Calculated properties

Formula  Symmetry  Case  expt.  Theory  Result
zinc-blende CdTe  F-43m  at 2 GPa  CdTe (zinc blende, F-43m) at ambient pressure: band gap 1.5 eV  PBEsol0  calculated band gap 2.18 eV
potassium lanthanum sulfide  R-3m  at 4.5 GPa  -  TPSS  hole mass (harmonic mean over directions) 0.724 m_e